DFT results

* cubic strontium titanate, substitutional B on the Sr site, optimal growth conditions for doping, B at -0.66 eV and Sr at -3.26 eV on a chemical-potential scale where the pure elements are 0: r2SCAN with HSE06 band edges (remark: not checked against measurements) formation energy in the +1 charge state with the Fermi level at the valence band maximum -1.72 eV, E_form (EF at midgap) -0.05 eV
* HfO2 (P42/nmc), interstitial Fe, in the growth that favours it most, with chemical potentials relative to the elements of 0 eV for Fe: r2SCAN with HSE06 band edges (remark: a lower state may be missing; an unsure finite-size correction; not checked against measurements) formation energy in the +6 charge state with the Fermi level at the valence band maximum -11.93 eV
* monoclinic arsenic triselenide, H in an interstitial position, growth conditions chosen to minimise the dopant's formation energy, H chemical potential -0.71 eV referenced to the element: r2SCAN+rVV10 with HSE06 band edges (remark: a lower state may be missing; not checked against measurements) formation energy in the +1 charge state with the Fermi level at the valence band maximum 0.48 eV, formation energy in the 0 charge state with the Fermi level at the valence band maximum 1.82 eV, formation energy in the -1 charge state with the Fermi level at the valence band maximum 2.63 eV, E_form (EF at midgap) 1.48 eV
* tantalum(V) nitride (Ta3N5) (Cmcm, #63), substitutional Nb on the Ta site, 8f site, CN = 6 (N), mean bond length 2.09 Å, elemental-referenced Δμ_Nb = -1.68 eV and Δμ_Ta = -1.68 eV: r2SCAN with HSE06 band edges (remark: not checked against measurements) formation energy in the +2 charge state with the Fermi level at the valence band maximum 1.06 eV
* Al7N8Sc (Cm, #8), substitutional As on the N site, ordered alloy, 2a site coordinated by 4 Al at an average distance of 1.94 Å, under the growth conditions most favorable for this defect, Δμ_As = 0 eV and Δμ_N = -1.17 eV relative to the elemental phases: r2SCAN with HSE06 band edges (remark: the host itself is unstable; the chemical potentials are unsure; an unsure finite-size correction; not checked against measurements) formation energy in the +5 charge state with the Fermi level at the valence band maximum -0.45 eV, formation energy in the +4 charge state with the Fermi level at the valence band maximum 0.29 eV, formation energy in the +3 charge state with the Fermi level at the valence band maximum 0.27 eV
* B-niobium pentoxide, substitutional Sn on the Nb site, optimal growth conditions for doping, Sn at -3.41 eV and Nb at -7.36 eV on a chemical-potential scale where the pure elements are 0: r2SCAN with HSE06 band edges + a polaron self-interaction correction (remark: not checked against measurements) formation energy in the 0 charge state with the Fermi level at the valence band maximum 2.15 eV
* ferroelectric LiNbO3 (R3c), Al on Li's site, in the growth that favours it most, with chemical potentials relative to the elements of -2.98 eV for Al and -1.97 eV for Li: r2SCAN with HSE06 band edges (remark: not checked against measurements) formation energy in the +2 charge state with the Fermi level at the valence band maximum -7.51 eV, E_form (EF at midgap) -2.48 eV
* 2H-molybdenum diselenide (P6_3/mmc, #194), substitutional Hf on the Mo site, optimal growth conditions for doping, Hf at -2.36 eV and Mo at 0 eV on a chemical-potential scale where the pure elements are 0: r2SCAN+rVV10 with HSE06 band edges (remark: a lower state may be missing; the defect may not keep this charge in a larger cell; not checked against measurements) formation energy in the +1 charge state with the Fermi level at the valence band maximum 1.99 eV
* beta-silicon carbide, Pt in an interstitial position, growth conditions chosen to minimise the dopant's formation energy, Pt chemical potential -0.86 eV referenced to the element: r2SCAN with HSE06 band edges (remark: a lower state may be missing; not checked against measurements) formation energy in the +2 charge state with the Fermi level at the valence band maximum 7.29 eV, formation energy in the +1 charge state with the Fermi level at the valence band maximum 8.21 eV, formation energy in the 0 charge state with the Fermi level at the valence band maximum 9.56 eV, E_form (EF at midgap) 9.33 eV
* 3R-MoS2 (R3m), Cu on Mo's site, in the growth that favours it most, with chemical potentials relative to the elements of -0.49 eV for Cu and -2.82 eV for Mo: r2SCAN+rVV10 with HSE06 band edges (remark: not checked against measurements) formation energy in the +2 charge state with the Fermi level at the valence band maximum 4.21 eV, formation energy in the +1 charge state with the Fermi level at the valence band maximum 3.75 eV, formation energy in the 0 charge state with the Fermi level at the valence band maximum 3.71 eV, formation energy in the -1 charge state with the Fermi level at the valence band maximum 4.18 eV, formation energy in the -2 charge state with the Fermi level at the valence band maximum 5.25 eV, E_form (EF at midgap) 3.46 eV
* 1T-HfS2 (P-3m1), W on Hf's site, in the growth that favours it most, with chemical potentials relative to the elements of 0 eV for W and -2.67 eV for Hf: r2SCAN+rVV10 with HSE06 band edges (remark: not checked against measurements) formation energy in the +2 charge state with the Fermi level at the valence band maximum 0.50 eV, formation energy in the +1 charge state with the Fermi level at the valence band maximum 1.05 eV, formation energy in the 0 charge state with the Fermi level at the valence band maximum 1.85 eV, formation energy in the -1 charge state with the Fermi level at the valence band maximum 2.96 eV, formation energy in the -2 charge state with the Fermi level at the valence band maximum 5.24 eV, E_form (EF at midgap) 1.85 eV
* CuAu-ordered AlAs2Ga (P-4m2, #115), substitutional Sb on the Ga site, atomically ordered alloy, growth limit most favourable to defect formation, antimony and gallium chemical potentials of 0 and -0.9 eV, respectively, measured from the elements: r2SCAN with HSE06 band edges (remark: not checked against measurements) formation energy in the +2 charge state with the Fermi level at the valence band maximum -0.09 eV, formation energy in the +1 charge state with the Fermi level at the valence band maximum 0.64 eV, formation energy in the 0 charge state with the Fermi level at the valence band maximum 1.80 eV, formation energy in the -1 charge state with the Fermi level at the valence band maximum 3.74 eV, formation energy in the -2 charge state with the Fermi level at the valence band maximum 5.89 eV, formation energy in the -3 charge state with the Fermi level at the valence band maximum 8.33 eV
* wurtzite gallium nitride, Pd in an interstitial position, growth conditions chosen to minimise the dopant's formation energy, Pd chemical potential -1.05 eV referenced to the element: r2SCAN with HSE06 band edges (remark: a lower state may be missing; not checked against measurements) formation energy in the +2 charge state with the Fermi level at the valence band maximum 5.25 eV, formation energy in the +1 charge state with the Fermi level at the valence band maximum 6.07 eV, formation energy in the 0 charge state with the Fermi level at the valence band maximum 7.27 eV, E_form (EF at midgap) 7.27 eV
* BiSbTe3 (P2/m, #10), substitutional Zr on the Bi site, atomically ordered alloy, growth limit most favourable to defect formation, zirconium and bismuth chemical potentials of -2.74 and -0.34 eV, respectively, measured from the elements: r2SCAN+rVV10 with HSE06 band edges + a hydrogenic model with r2SCAN's band mass (remark: an unsure finite-size correction; not checked against measurements) formation energy in the 0 charge state with the Fermi level at the valence band maximum 0.75 eV
* hawleyite (cadmium sulfide), substitutional Si on the S site, optimal growth conditions for doping, Si at 0 eV and S at -1.61 eV on a chemical-potential scale where the pure elements are 0: r2SCAN with HSE06 band edges (remark: an unsure finite-size correction; not checked against measurements) formation energy in the +4 charge state with the Fermi level at the valence band maximum -0.99 eV
* zinc blende indium antimonide, substitutional P on the Sb site, optimal growth conditions for doping, P at -0.7 eV and Sb at -0.41 eV on a chemical-potential scale where the pure elements are 0: r2SCAN+rVV10 with HSE06 band edges (remark: an unsure finite-size correction; not checked against measurements) formation energy in the 0 charge state with the Fermi level at the valence band maximum 0.28 eV, E_form (EF at midgap) 0.28 eV
* cristobalite-like germanium diselenide (I-42d, #122), Mg in an interstitial position, growth conditions chosen to minimise the dopant's formation energy, Mg chemical potential -2.6 eV referenced to the element: r2SCAN+rVV10 with HSE06 band edges (remark: a lower state may be missing; not checked against measurements) formation energy in the +2 charge state with the Fermi level at the valence band maximum -0.88 eV, formation energy in the 0 charge state with the Fermi level at the valence band maximum 1.86 eV, E_form (EF at midgap) 1.50 eV
* Si2ON2 (Cmc21), P on O's site, in the growth that favours it most, with chemical potentials relative to the elements of -0.11 eV for P and -4.54 eV for O: r2SCAN with HSE06 band edges (remark: not converged with the cell's size; an unsure finite-size correction; not checked against measurements) formation energy in the +3 charge state with the Fermi level at the valence band maximum 0.36 eV, formation energy in the +2 charge state with the Fermi level at the valence band maximum 0.75 eV
* GeSi3 (P-4m2), interstitial Mg, an ordered alloy, in the growth that favours it most, with chemical potentials relative to the elements of -0.53 eV for Mg: r2SCAN with HSE06 band edges (remark: a lower state may be missing; not checked against measurements) formation energy in the +2 charge state with the Fermi level at the valence band maximum 1.37 eV, E_form (EF at midgap) 2.29 eV
* boron carbide (B4C) (Cm, #8), As in an interstitial position, μi = μi(pure element) for every species: HSE (remark: a lower state may be missing; the guest may have taken a host atom's site; not checked against measurements) formation energy in the +3 charge state with the Fermi level at the valence band maximum 6.06 eV, formation energy in the +1 charge state with the Fermi level at the valence band maximum 6.54 eV
* rutile germanium dioxide, As in an interstitial position, growth conditions chosen to minimise the dopant's formation energy, As chemical potential 0 eV referenced to the element: r2SCAN with HSE06 band edges + a hydrogenic model with r2SCAN's band mass (remark: a lower state may be missing; not checked against measurements) formation energy in the 0 charge state with the Fermi level at the valence band maximum 8.89 eV
* h-BN (P63/mmc), Sb on B's site, in the growth that favours it most, with chemical potentials relative to the elements of 0 eV for Sb and -1.77 eV for B: r2SCAN+rVV10 with HSE06 band edges (remark: not converged with the cell's size; not checked against measurements) formation energy in the +1 charge state with the Fermi level at the valence band maximum 4.08 eV, formation energy in the 0 charge state with the Fermi level at the valence band maximum 4.79 eV, formation energy in the -1 charge state with the Fermi level at the valence band maximum 9.80 eV, formation energy in the -2 charge state with the Fermi level at the valence band maximum 14.57 eV, E_form (EF at midgap) 4.79 eV
* cubic Sc2O3 (Ia-3), As on Sc's site, on the 8a site with 6 O neighbours at a mean 2.12 Å, in the growth that favours it most, with chemical potentials relative to the elements of -0.18 eV for As and -6.67 eV for Sc: r2SCAN with HSE06 band edges (remark: not checked against measurements) formation energy in the +2 charge state with the Fermi level at the valence band maximum -4.44 eV, formation energy in the +1 charge state with the Fermi level at the valence band maximum -1.02 eV, formation energy in the 0 charge state with the Fermi level at the valence band maximum 1.41 eV, E_form (EF at midgap) 1.25 eV
* cuprite (cuprous oxide), substitutional Zr on the Cu site, optimal growth conditions for doping, Zr at -8.1 eV and Cu at 0 eV on a chemical-potential scale where the pure elements are 0: r2SCAN with HSE06 band edges (remark: an unsure finite-size correction; not checked against measurements) formation energy in the +3 charge state with the Fermi level at the valence band maximum 3.75 eV
* cubic boron phosphide, substitutional Cl on the P site, optimal growth conditions for doping, Cl at -1.41 eV and P at -0.7 eV on a chemical-potential scale where the pure elements are 0: r2SCAN with HSE06 band edges (remark: not checked against measurements) formation energy in the +2 charge state with the Fermi level at the valence band maximum 3.53 eV, formation energy in the +1 charge state with the Fermi level at the valence band maximum 4.22 eV, formation energy in the 0 charge state with the Fermi level at the valence band maximum 5.69 eV, E_form (EF at midgap) 5.20 eV
* zinc blende GeSi, substitutional Cd on the Si site, optimal growth conditions for doping, Cd at 0 eV and Si at 0 eV on a chemical-potential scale where the pure elements are 0: r2SCAN with HSE06 band edges (remark: not checked against measurements) formation energy in the -1 charge state with the Fermi level at the valence band maximum 2.40 eV, formation energy in the -2 charge state with the Fermi level at the valence band maximum 3.21 eV, E_form (EF at midgap) 1.86 eV
* rutile magnesium fluoride, substitutional C on the F site, optimal growth conditions for doping, C at 0 eV and F at -5.76 eV on a chemical-potential scale where the pure elements are 0: r2SCAN with HSE06 band edges (remark: an unsure finite-size correction; not checked against measurements) formation energy in the +4 charge state with the Fermi level at the valence band maximum -6.03 eV, formation energy in the +3 charge state with the Fermi level at the valence band maximum -5.55 eV, formation energy in the -3 charge state with the Fermi level at the valence band maximum 31.53 eV
* cubic indium phosphide (F-43m, #216), substitutional Ba on the In site, μi = μi(pure element) for every species: HSE (remark: not converged with the cell's size; not checked against measurements) formation energy in the +1 charge state with the Fermi level at the valence band maximum 0.78 eV
* diamond cubic Si (Fd-3m), interstitial H, in the growth that favours it most, with chemical potentials relative to the elements of -0.71 eV for H: r2SCAN with HSE06 band edges (remark: not checked against measurements) formation energy in the +1 charge state with the Fermi level at the valence band maximum 1.53 eV, formation energy in the 0 charge state with the Fermi level at the valence band maximum 2.43 eV, formation energy in the -1 charge state with the Fermi level at the valence band maximum 3.20 eV, E_form (EF at midgap) 2.10 eV
* cubic Y2O3 (Ia-3), Mo on Y's site, on the 8a site with 6 O neighbours at a mean 2.28 Å, with the pure elements as reservoirs: HSE (remark: a hybrid suits this metal reservoir poorly; not checked against measurements) formation energy in the -1 charge state with the Fermi level at the valence band maximum 11.15 eV
* indium gallium zinc oxide (ZnInGaO4) (R3m, #160), substitutional Bi on the Zn site, optimal growth conditions for doping, Bi at 0 eV and Zn at -1.15 eV on a chemical-potential scale where the pure elements are 0: r2SCAN with HSE06 band edges (remark: an unsure finite-size correction; not checked against measurements) formation energy in the +3 charge state with the Fermi level at the valence band maximum -3.22 eV
* tetragonal lead titanate (P4mm, #99), substitutional Y on the Ti site, optimal growth conditions for doping, Y at -8.22 eV and Ti at -8.05 eV on a chemical-potential scale where the pure elements are 0: r2SCAN with HSE06 band edges (remark: not checked against measurements) formation energy in the -1 charge state with the Fermi level at the valence band maximum 2.01 eV, E_form (EF at midgap) 0.48 eV